Computed values

As4Cl2Cu4La5O4 [I4/mmm, no. 139] (r2SCAN-optimized geometry) was studied in r²SCAN + Boltzmann transport with a constant mean free path (remark: not checked against measurements), where its transverse orbital magnetoresistance Δρ/ρ (averaged over three axes, with field times mean free path at 100 T nm) equals 4.6 %, its transverse orbital magnetoresistance Δρ/ρ (averaged over three axes, with field times mean free path at 1000 T nm) equals 160 %, its longitudinal orbital magnetoresistance Δρ/ρ (averaged over three axes, with field times mean free path at 100 T nm) equals 3.5 % and its longitudinal orbital magnetoresistance Δρ/ρ (averaged over three axes, with field times mean free path at 1000 T nm) equals 25 %.